Calculated properties

MgInBi [Pnma], neutral In-on-Bi antisite, 24-atom cell
functional: r2SCAN
mean outward NN displacement Δr around the defect: -0.125 Å
maximum host-atom displacement Δr_max: 0.288 Å

Mg4Rh2AuCu [R-3m, rhombohedral], neutral vacancy on the Au sublattice, 32-atom cell
functional: r2SCAN
mean outward NN displacement Δr around the defect: -0.101 Å
maximum host-atom displacement Δr_max: 0.109 Å

La2Ni2SbP [P-6m2], neutral P vacancy, 24-atom cell
functional: r2SCAN
mean outward NN displacement Δr around the defect: 0.352 Å
maximum host-atom displacement Δr_max: 0.353 Å

Al2O3 [Cm, monoclinic], neutral vacancy on the O sublattice (3-fold site), 30-atom cell
functional: r2SCAN
mean outward NN displacement Δr around the defect: -0.108 Å
maximum host-atom displacement Δr_max: 0.115 Å

Ga7As3Sb4 [Cm, monoclinic], neutral vacancy on the As sublattice (site 2 of 3), 42-atom cell
functional: r2SCAN
remark: doubtful: a label or description may not fit the structure that was computed
mean outward NN displacement Δr around the defect: -0.639 Å

Hg5ZnTe6 [P3m1], neutral Te vacancy (site 6 of 6), 48-atom cell
functional: r2SCAN
mean outward NN displacement Δr around the defect: -0.437 Å
maximum host-atom displacement Δr_max: 3.132 Å

Hf2Cu3Ga [Fmmm, orthorhombic], neutral vacancy on the Hf sublattice (next to 10 Cu, 2 Ga and 2 Hf), 36-atom cell
functional: r2SCAN
mean outward NN displacement Δr around the defect: -0.046 Å
maximum host-atom displacement Δr_max: 0.397 Å

CaLa9Y2 [P4/mmm, tetragonal], neutral vacancy on the Y sublattice, 24-atom cell
functional: r2SCAN
mean outward NN displacement Δr around the defect: -0.079 Å
maximum host-atom displacement Δr_max: 1.117 Å